* intermetallic ScZr3MoTc7 [Pmm2]: DFT (r2SCAN) theoretical band gap 0.00 eV
* Sr3LaTi4N8 (strontium lanthanum titanium nitride) [P2_1/m]: DFT (r2SCAN) density 5.11 g/cm³, energy above competing phases 17 meV/atom, cohesive energy 5.77 eV/atom, states at Fermi level 0.21 per eV per atom
* AgPbBiSe3 [Imm2]: r2SCAN+rVV10 volume 25.9 Å³ per atom
* CuFe4AlS8 [P-4]: DFT (r2SCAN) shear modulus 23 GPa, Young's modulus 59 GPa
* CaIn2Se2 (calcium indium selenide) [R-3m]: r2SCAN+rVV10 density 5.21 g/cm³, energy above competing phases 72 meV/atom, cohesive energy 3.71 eV/atom
* intermetallic HfMo [Pm-3m]: DFT (r2SCAN) shear modulus 33 GPa, Young's modulus 92 GPa
* MnZnAl2Sb2Te2 [R3m]: r2SCAN+rVV10 density 4.76 g/cm³, energy above competing phases 25 meV/atom, cohesive energy 3.27 eV/atom
* LiHfO(AsO4) [Pnma]: r2SCANh (remark: without LO-TO splitting) top optical phonon 968 cm⁻¹
* HoNbO3 (holmium niobium oxide) [Ima2]: hybrid DFT (HSE06) (remark: 4f levels left out) theoretical least direct gap 2.23 eV
* SnO [Pbca]: r2SCAN+rVV10 density 5.88 g/cm³, cohesive energy 4.56 eV/atom [measured: SnO (P4/nmm): cohesive energy 837.1 kJ/mol (enthalpy of atomisation at 298.15 K); SnO (tetragonal, P4/nmm): density 6.446 g/cm³]
* Mn3Al2Si4 (manganese aluminum silicide) [Cmcm]: DFT (r2SCAN) volume 12.9 Å³ per atom
* pyrochlore gadolinium hafnate: DFT (r2SCAN) net moment 0.00 μB per atom
* intermetallic BaCu2Zn9 (210) [I4_1/amd]: DFT (r2SCAN) work function 3.46 eV
* HfTaC2 (hafnium tantalum carbide) [R-3m]: DFT (r2SCAN) mean ε2 of the transitions between bands from 800 to 2500 nm 12.4, mean absorption of a small sphere in water from 700 to 1350 nm 11.0 μm² per μm³, mean absorption of a small sphere in water from 400 to 700 nm 17.3 μm² per μm³
* CuMn2Te3 (copper manganese telluride) [Imm2]: DFT (r2SCAN) shear modulus 10 GPa, Young's modulus 28 GPa
* intermetallic NiBe3 [P3m1]: r2SCAN with the coupling to phonons Sommerfeld coefficient γ in r2SCAN, with any correction for spin-orbit coupling 3.00 mJ/(mol K²)